Simulation summary

the reaction Ir(MeCp)(chd)* → Ir(cyclo[C(CH2)CHCHCHCH])(chd)* + H* on Ir(111) precovered with 5.6 CO per nm², 1.61 nm² cell, chd: 1,3-cyclohexadiene by harmonic transition-state theory on rev-vdW-DF2 (remark: this method missed its lab check on clean surfaces' barriers; any barrier to entering the layer is left out; may be too fast, as any rise to the separated fragments isn't counted) -> log10 of the unblocked reaction probability per gas-surface encounter at 300 °C (no blocking by the layer) -1.8
the reaction HCHO* → CH2* + O* on Ru(0001) precovered with 1.3 cod per nm², 1.59 nm² cell, cod: 1,5-cyclooctadiene by harmonic transition-state theory on RPBE//rev-vdW-DF2 (remark: any barrier to entering the layer is left out) -> log10 of the unblocked reaction probability per gas-surface encounter at 300 °C (no blocking by the layer) -6.5
the reaction HCOOH* → HCO* + OH* on Mo(110) precovered with 2.7 N(CH3)2 per nm², 1.12 nm² cell by harmonic transition-state theory on rev-vdW-DF2 (remark: this method missed its lab check on clean surfaces' barriers; any barrier to entering the layer is left out) -> log10 of the unblocked reaction probability per gas-surface encounter at 300 °C (no blocking by the layer) 0.0
reaction chd* → cyclo[CH2CHCHCHCHCH]* + H* on Rh(111) precovered with 1.9 (EtCp) per nm², 1.57 nm² cell, chd: 1,3-cyclohexadiene by harmonic transition-state theory on r2SCAN+rVV10//rev-vdW-DF2 (remark: the same calculation in rev-vdW-DF2 missed its lab check on clean surfaces' barriers; any barrier to entering the layer is left out; the slab's lower magnetic state isn't used; may be too fast, as any rise to the separated fragments isn't counted) -> log10 of the unblocked reaction probability per gas-surface encounter at 300 °C (no blocking by the layer) 0.0